Calculated properties

Compound, Space group, Method, Computed smallest valence-to-conduction band separation at the same k-point [eV]
Cs2Ag2GeTe4, Ibam, HSE, 1.50